[r²SCAN+rVV10] orthorhombic La2CuInSe4 (space group Cmcm): La-site V_zz = 0.77 ×10²¹ V/m², EFG asymmetry parameter η at the La site = 0.51, La quadrupolar coupling magnitude = 3.83 MHz, highest zero-field quadrupole resonance frequency of the La nuclei = 0.799 MHz, Cu-site V_zz = 1.50 ×10²¹ V/m², EFG asymmetry parameter η at the Cu site = 0.91
[r²SCAN] Ta3Ru (space group Pm-3n): n(Ta 5d) per atom summed over filled states = 4.0, centre of gravity of the occupied Ta 5d states with respect to the Fermi energy = -2.25 eV, n(Ru 4d) per atom summed over filled states = 7.2, centre of gravity of the occupied Ru 4d states with respect to the Fermi energy = -2.69 eV
[r²SCAN] trigonal Mg7Ag2 (space group P-3m1): distance between the nearest magnesium and silver atoms = 2.79 Å, nearest-neighbour spacing d(Mg–Mg) = 2.96 Å
[r²SCAN] HfZr2Co2Pd2As4 (space group Pm): average Bader volume per Hf atom = 13.6 Å3, average Bader volume per Zr atom = 14.0 Å3, average Bader volume per Co atom = 12.7 Å3, average Bader volume per Pd atom = 18.6 Å3, average Bader volume per As atom = 20.6 Å3